Task: estimate the HSE06 on r2SCAN geometries result for an In atom (bonded to 6 O; 3.06 Å from the defect) at interstitial H (charge -1; as H on metal; nearest metals In at 1.9 Å, In at 1.9 Å, In at 3.0 Å, In at 3.1 Å and In at 3.4 Å) in a-InZnO (In:Zn = 2:1) (remark: such values missed their lab check, which had only other elements; a learned potential made the glass; the structure isn't a minimum in HSE06; usually not the lowest form at this charge).
Answer: ¹¹⁵In NMR quadrupolar coupling parameter C_Q 350 MHz

Task: estimate the LDA result for w-Al<sub>0.67</sub>Sc<sub>0.33</sub>N:La with La at 12.5% of cation sites (relaxed lattice parameters and positions (zero stress), one Al<sub>26</sub>Sc<sub>16</sub>La<sub>6</sub>N<sub>48</sub> SQS, no configurational averaging).
Answer: longitudinal wave velocity along the c axis at constant electric displacement 7.55 km s⁻¹

Task: estimate the r2SCAN+rVV10//PBE0-D3(BJ) result for the gas-phase reaction Al(C2H5)2(EtCp) → Al(EtCp) + CH3CH2CH2CH3 (remark: not checked against measurements).
Answer: ΔH_298K of reaction 34.5 kJ/mol

Task: estimate the PBEsol on rescaled r2SCAN geometries (VASP) result for Te on P's site at the intrinsic stacking fault on (111) in GaP [F-43m] (net charge +1, measured from its energy in the bulk on whichever side of the polar fault is lower in energy) (remark: not checked against measurements; uncertain by about 0.005 eV from the potential step across the fault).
Answer: site energy at 0.4 Å from the fault center toward the anion face (hexagonal stacking) -0.043 eV and site energy ΔE in a hexagonal (h) stacking environment, 2.8 Å from the centre of the planar defect towards the cation-terminated face -0.033 eV